Computed values

Formula	Symmetry	System	Method	Remark	Result
K2PtSi2 (11-20) surface	P-3m1, no. 164	5.7 Å thin film	PET-OMat-S (machine-learned potential)	doubtful: the cells may differ in a second way, such as a distortion that only some of them made, so their differences needn't come from the stated change	surface energy 0.17 J/m2
Sn3S4Se2	C2/m	sheet, 2 layers	SevenNet-0+D3(BJ) (machine-learned potential)	-	cleavage energy 0.30 J/m2
ordered Ga0.5Al0.5Sb0.5As0.5	I2_12_12_1, no. 24	-	DFT-PBE	-	theoretical band gap 0.54 eV
Si2N2O	Cmc2_1, no. 36	-	PBE0@PBE	-	theoretical band gap 7.14 eV
Si3CSn2	Imm2, no. 44	-	DFT-PBEsol	-	density of states within about 0.2 eV of the Fermi level 0.136 states/eV per atom
SrSbBr (100) surface	Fdd2, no. 43	4.9 Å thin film	DFT-PBEsol	doubtful: the cells may differ in a second way, such as a distortion that only some of them made, so their differences needn't come from the stated change	theoretical band gap 0.42 eV
face-centered cubic Ag	-	copper substitutional, 1-in-27 replacement	DFT (r2SCAN)	doubtful	density of states within about 0.4 eV of the Fermi level 0.312 states/eV per atom
BiSbSeTe2	R3m	-	GLLB-SC	doubtful: the gap is so narrow that the bands may be inverted	mean electron effective mass 0.15 m_e